Computed values

Formula & Case & Functional & Remark & C_Q(⁶⁷Zn) [MHz] \\
\hline
a-In-Zn-O (cation ratio In:Zn = 1:2) & Zn atom (bonded to 5 O at 1.99 to 2.22 Å), defect-free, quenched sample 3 & r2SCAN with semicore states & such values missed their lab check; a learned potential made the glass; the sign means little, as η is near 1 & -16.7 \\
amorphous Ga-Zn oxide (Ga:Zn = 1:5) & Zn atom (bonded to 4 O; 2.45 Å from the defect) at interstitial H (charge +1; as a hydroxyl; nearest metals Zn at 2.4 Å, Zn at 2.4 Å, Zn at 2.5 Å, Zn at 2.5 Å and Zn at 2.7 Å) & HSE06 on r2SCAN geometries & such values missed their lab check; a learned potential made the glass & -19.6 \\